DFT results

r2SCAN run on Ag2HfRb2Se4 [C222, No. 21] finished: bulk modulus B_0 = 23 GPa